We ran transition-state theory on ωB97M-V//r²SCAN+rVV10 on the reaction O-H* + Hf(NMe2)4 → O-Hf(NMe2)3* + HNMe2 (Hf(NMe2)4 = tetrakis(dimethylamido)hafnium) at a full inhibitor layer of butylphosphonic acid (bound by BuPO3H2 + OH* → PC4H10O3* + H2O; 0.7 per nm²) on SiOCH, modeled as methylated amorphous SiO2 with 2.8 Si-CH3 and 1.4 OH per nm² (1.45 nm² cell, gas at 10 Pa) (remark: not checked against measurements; from a constrained structure, not a true saddle; one patch of a glass that a learned potential made; the slab may have a lower form; the top may be a constrained point on the way into the layer; with estimated vibrations) and found that its log10 of the rate constant from the adsorbed state in s⁻¹ at 250 °C is 4.5. We ran transition-state theory on ωB97M-V//r²SCAN+rVV10 on the reaction GaMe3 → GaMe2* + Me* (GaMe3 = trimethylgallium) on a-HfO2 slab with 6.7 surface OH per nm² (1.19 nm² cell, gas at 10 Pa) (remark: r2SCAN+rVV10 missed its lab check on sticking probabilities; one patch of a glass that a learned potential made; with estimated vibrations) and found that its log10 of the rate constant from the adsorbed state in s⁻¹ at 250 °C is 5.8. When the reaction Ru(dmbd)(CO)3 → C9H9O3Ru* + H* (by C-H scission; Ru(dmbd)(CO)3 = tricarbonyl(2,3-dimethylbutadiene)ruthenium) at a full inhibitor layer of butylphosphonic acid (bound by BuPO3H2 → PC4H10O3* + ½ H2; 5.7 per nm²), less one molecule per cell, on bare Ru(0001) (1.57 nm² cell, gas at 10 Pa) is calculated with transition-state theory on optB88-vdW//r²SCAN+rVV10 (remark: not checked against measurements; from a constrained structure, not a true saddle; the reference layer relaxed to a lower form; with estimated vibrations), the log10 of the rate constant from the adsorbed state in s⁻¹ at 250 °C is -26.3. We ran transition-state theory on optB88-vdW//r²SCAN+rVV10 on the reaction N-H* + Mo(cht)(CO)3 → N-Mo(CO)3(cht·H)* (Mo(cht)(CO)3 = tricarbonyl(cycloheptatriene)molybdenum) on amorphous Si3N4 surface with 4.3 NH2 nm⁻² and 4.3 NH nm⁻² (1.16 nm² cell, gas at 10 Pa) (remark: r2SCAN+rVV10 missed its lab check on sticking probabilities; a higher saddle may lie on the way; a lower path may exist; its edge-sharing tetrahedra may be unusually reactive; one patch of a glass that a learned potential made; the slab has a lower form; with estimated vibrations) and found that its log10 of the rate constant from the adsorbed state in s⁻¹ at 250 °C is -3.2.